Q: What does optB88-vdW give for AlY in Pm-3m?
A: The elastic tensor component C44 is 60.93 GPa and the Poisson's ratio (Voigt–Reuss–Hill average) is 0.282.

Task: estimate the Stillinger-Weber (force field) result for CdHg3S2Te2 in R3m.
Answer: elastic tensor component C44 17.66 GPa, Poisson's ratio (Voigt–Reuss–Hill average) 0.341, polycrystalline longitudinal elastic wave velocity vl 3.204 km s⁻¹, aggregate shear-wave velocity VS 1.574 km s⁻¹ and ΘD (elastic) 171.1 K

Task: estimate the MACE-MPA-0 (machine-learned potential) result for BGaN2 in P-4m2.
Answer: elastic tensor component C44 179.6 GPa, Poisson's ratio (Voigt–Reuss–Hill average) 0.248, Vickers hardness HV from an empirical formula 21.34 GPa, polycrystalline longitudinal elastic wave velocity vl 8.909 km s⁻¹, aggregate shear-wave velocity VS 5.155 km s⁻¹ and ΘD (elastic) 835.6 K

Q: What does PET-OMat-S (machine-learned potential) give for CuSiY in P4/nmm?
A: The elastic tensor component C44 is 57.97 GPa, the Poisson's ratio (Voigt–Reuss–Hill average) is 0.244, the polycrystalline longitudinal elastic wave velocity vl is 5.477 km s⁻¹, the aggregate shear-wave velocity VS is 3.186 km s⁻¹ and the ΘD (elastic) is 398.6 K.

Task: estimate the SevenNet-l3i5 (machine-learned potential) result for Co8MoW3 in P-4m2.
Answer: elastic tensor component C44 144.1 GPa, Poisson's ratio (Voigt–Reuss–Hill average) 0.315, polycrystalline longitudinal elastic wave velocity vl 6.220 km s⁻¹, aggregate shear-wave velocity VS 3.231 km s⁻¹ and ΘD (elastic) 468.6 K

Q: What does PET-MAD-S 1.6 (machine-learned potential) give for BiCa2SbSeSr2 in I4mm?
A: The elastic tensor component C44 is 19.51 GPa, the Poisson's ratio (Voigt–Reuss–Hill average) is 0.228, the polycrystalline longitudinal elastic wave velocity vl is 4.031 km s⁻¹, the aggregate shear-wave velocity VS is 2.393 km s⁻¹ and the ΘD (elastic) is 240.2 K.

Q: What does PET-OMAD-S (machine-learned potential) give for In5GaAs4Sb2 in P3m1?
A: The elastic tensor component C44 is 20.73 GPa, the Poisson's ratio (Voigt–Reuss–Hill average) is 0.301, the Vickers hardness HV from an empirical formula is 3.357 GPa, the polycrystalline longitudinal elastic wave velocity vl is 3.741 km s⁻¹, the aggregate shear-wave velocity VS is 1.994 km s⁻¹ and the ΘD (elastic) is 215.0 K.

Task: estimate the PET-OMAD-S (machine-learned potential) result for BeHgGe2P4 in I-4.
Answer: elastic tensor component C44 57.15 GPa, Poisson's ratio (Voigt–Reuss–Hill average) 0.268, polycrystalline longitudinal elastic wave velocity vl 5.250 km s⁻¹, aggregate shear-wave velocity VS 2.955 km s⁻¹ and ΘD (elastic) 363.6 K

Task: estimate the HSE06 result for LiMgPtPb in F-43m.
Answer: elastic tensor component C44 55.15 GPa, Poisson's ratio (Voigt–Reuss–Hill average) 0.320, polycrystalline longitudinal elastic wave velocity vl 3.487 km s⁻¹, aggregate shear-wave velocity VS 1.796 km s⁻¹ and ΘD (elastic) 229.3 K

Task: estimate the PET-OMat-S (machine-learned potential) result for N5Nb2V3 in P-6m2.
Answer: elastic tensor component C44 201.1 GPa, Poisson's ratio (Voigt–Reuss–Hill average) 0.220, polycrystalline longitudinal elastic wave velocity vl 9.507 km s⁻¹, aggregate shear-wave velocity VS 5.699 km s⁻¹ and ΘD (elastic) 881.4 K

Task: estimate the MACE-MPA-0 (machine-learned potential) result for Mg5Zr4 in I4/mmm.
Answer: elastic tensor component C44 49.86 GPa, Poisson's ratio (Voigt–Reuss–Hill average) 0.269, polycrystalline longitudinal elastic wave velocity vl 4.715 km s⁻¹, aggregate shear-wave velocity VS 2.649 km s⁻¹ and ΘD (elastic) 309.9 K

Task: estimate the PET-MAD-S 1.6 (machine-learned potential) result for Sb3Si in R-3m.
Answer: elastic tensor component C44 2.52 GPa and Poisson's ratio (Voigt–Reuss–Hill average) 0.348

Task: estimate the PET-MAD-S 1.6 (machine-learned potential) result for CaRh3Ge2 in P6/mmm.
Answer: elastic tensor component C44 83.11 GPa, Poisson's ratio (Voigt–Reuss–Hill average) 0.258, polycrystalline longitudinal elastic wave velocity vl 5.649 km s⁻¹, aggregate shear-wave velocity VS 3.225 km s⁻¹ and ΘD (elastic) 413.9 K

Task: estimate the PET-OMat-S (machine-learned potential) result for Co2In3Zr3 in P-62m.
Answer: elastic tensor component C44 63.73 GPa, Poisson's ratio (Voigt–Reuss–Hill average) 0.285, polycrystalline longitudinal elastic wave velocity vl 4.814 km s⁻¹, aggregate shear-wave velocity VS 2.639 km s⁻¹ and ΘD (elastic) 327.7 K

Task: estimate the MEAM (force field) result for Fe3Mn2Ni2 in I4mm.
Answer: elastic tensor component C44 74.44 GPa, Poisson's ratio (Voigt–Reuss–Hill average) 0.354, polycrystalline longitudinal elastic wave velocity vl 5.424 km s⁻¹, aggregate shear-wave velocity VS 2.577 km s⁻¹ and ΘD (elastic) 379.7 K

Q: What does MACE-MPA-0 (machine-learned potential) give for Pd2BiTe in P-6m2?
A: The elastic tensor component C44 is 24.74 GPa, the Poisson's ratio (Voigt–Reuss–Hill average) is 0.373, the polycrystalline longitudinal elastic wave velocity vl is 3.341 km s⁻¹, the aggregate shear-wave velocity VS is 1.506 km s⁻¹ and the ΘD (elastic) is 178.5 K.

Q: What does Stillinger-Weber (force field) give for CdZn5S5Se in P3m1?
A: The elastic tensor component C44 is 28.38 GPa, the Poisson's ratio (Voigt–Reuss–Hill average) is 0.326, the polycrystalline longitudinal elastic wave velocity vl is 5.273 km s⁻¹, the aggregate shear-wave velocity VS is 2.680 km s⁻¹ and the ΘD (elastic) is 323.5 K.

Task: estimate the PET-MAD-S 1.6 (machine-learned potential) result for CdGeNa2S4 in I-42m.
Answer: elastic tensor component C44 5.18 GPa and Poisson's ratio (Voigt–Reuss–Hill average) 0.393

Task: estimate the PBEsol result for GeRa2SiSr2 in P-4m2 (same cell size and shape as Ba2Sr2SiGe).
Answer: elastic tensor component C44 7.37 GPa, Poisson's ratio (Voigt–Reuss–Hill average) 0.317, polycrystalline longitudinal elastic wave velocity vl 2.833 km s⁻¹, aggregate shear-wave velocity VS 1.467 km s⁻¹ and ΘD (elastic) 144.6 K

Task: estimate the PBEsol result for ScCu in Pm-3m (on the lattice of ScAg).
Answer: elastic tensor component C44 32.00 GPa, Poisson's ratio (Voigt–Reuss–Hill average) 0.242, polycrystalline longitudinal elastic wave velocity vl 4.310 km s⁻¹, aggregate shear-wave velocity VS 2.513 km s⁻¹ and ΘD (elastic) 309.1 K

Task: estimate the WC result for AsCoCu in F-43m.
Answer: elastic tensor component C44 45.79 GPa, Poisson's ratio (Voigt–Reuss–Hill average) 0.413, polycrystalline longitudinal elastic wave velocity vl 4.798 km s⁻¹, aggregate shear-wave velocity VS 1.847 km s⁻¹ and ΘD (elastic) 259.6 K

Q: What does GFN1-xTB (tight binding) give for CrNb7 in I4/mmm?
A: The elastic tensor component C44 is 50.60 GPa, the Poisson's ratio (Voigt–Reuss–Hill average) is 0.349, the polycrystalline longitudinal elastic wave velocity vl is 4.629 km s⁻¹, the aggregate shear-wave velocity VS is 2.232 km s⁻¹ and the ΘD (elastic) is 286.7 K.

Task: estimate the LDA result for PuGe3 in Pm-3m (remark: not the ground state).
Answer: elastic tensor component C44 69.05 GPa, largest atomic spin magnetic moment 4.426 Bohr magnetons, Poisson's ratio (Voigt–Reuss–Hill average) 0.239, polycrystalline longitudinal elastic wave velocity vl 4.105 km s⁻¹, aggregate shear-wave velocity VS 2.404 km s⁻¹ and ΘD (elastic) 304.3 K

Q: What does PBEsol give for Cd3HgS3Te in P3m1 (same cell size and shape as HgMg3S3Te)?
A: The elastic tensor component C44 is 9.18 GPa, the Poisson's ratio (Voigt–Reuss–Hill average) is 0.421, the polycrystalline longitudinal elastic wave velocity vl is 3.718 km s⁻¹, the aggregate shear-wave velocity VS is 1.370 km s⁻¹ and the ΘD (elastic) is 157.0 K.

Task: estimate the PET-OMAD-S (machine-learned potential) result for Ga5PSb4 in I-4 (at 3 GPa).
Answer: elastic tensor component C44 41.56 GPa, Poisson's ratio (Voigt–Reuss–Hill average) 0.303, polycrystalline longitudinal elastic wave velocity vl 4.354 km s⁻¹, aggregate shear-wave velocity VS 2.316 km s⁻¹ and ΘD (elastic) 262.7 K

Task: estimate the rigid-ion Morse (force field) result for NiO3Zr in R-3.
Answer: elastic tensor component C44 54.33 GPa, Poisson's ratio (Voigt–Reuss–Hill average) 0.323, polycrystalline longitudinal elastic wave velocity vl 6.661 km s⁻¹, aggregate shear-wave velocity VS 3.405 km s⁻¹ and ΘD (elastic) 499.5 K

Q: What does PBEsol give for Hg3Zn3SSe5 in P3m1 (on the lattice of Hg3Cd3SSe5)?
A: The elastic tensor component C44 is 17.71 GPa, the Poisson's ratio (Voigt–Reuss–Hill average) is 0.252, the polycrystalline longitudinal elastic wave velocity vl is 3.111 km s⁻¹, the aggregate shear-wave velocity VS is 1.790 km s⁻¹ and the ΘD (elastic) is 194.8 K.

Task: estimate the MACE-MPA-0 (machine-learned potential) result for As2In5NSb2 in R3m.
Answer: elastic tensor component C44 12.89 GPa, Poisson's ratio (Voigt–Reuss–Hill average) 0.383, Vickers hardness HV from an empirical formula 1.860 GPa, polycrystalline longitudinal elastic wave velocity vl 3.415 km s⁻¹, aggregate shear-wave velocity VS 1.486 km s⁻¹ and ΘD (elastic) 162.2 K

Task: estimate the SevenNet-l3i5 (machine-learned potential) result for FSeSm in P4/nmm.
Answer: elastic tensor component C44 41.84 GPa, Poisson's ratio (Voigt–Reuss–Hill average) 0.310, polycrystalline longitudinal elastic wave velocity vl 4.559 km s⁻¹, aggregate shear-wave velocity VS 2.393 km s⁻¹ and ΘD (elastic) 298.0 K

Task: estimate the PET-OMat-S (machine-learned potential) result for B2Ga4P5Sb in P3m1.
Answer: elastic tensor component C44 26.54 GPa, Poisson's ratio (Voigt–Reuss–Hill average) 0.316, Vickers hardness HV from an empirical formula 5.221 GPa, polycrystalline longitudinal elastic wave velocity vl 5.492 km s⁻¹, aggregate shear-wave velocity VS 2.848 km s⁻¹ and ΘD (elastic) 357.3 K

Task: estimate the PET-OMat-S (machine-learned potential) result for BiBr6CsSn in P312.
Answer: elastic tensor component C44 3.49 GPa, Poisson's ratio (Voigt–Reuss–Hill average) 0.358, polycrystalline longitudinal elastic wave velocity vl 1.792 km s⁻¹, aggregate shear-wave velocity VS 0.843 km s⁻¹ and ΘD (elastic) 78.87 K

Task: estimate the SevenNet-l3i5 (machine-learned potential) result for CeKO6Ru2 in P4/mmm.
Answer: elastic tensor component C44 39.82 GPa, Poisson's ratio (Voigt–Reuss–Hill average) 0.377, polycrystalline longitudinal elastic wave velocity vl 6.415 km s⁻¹, aggregate shear-wave velocity VS 2.848 km s⁻¹ and ΘD (elastic) 413.4 K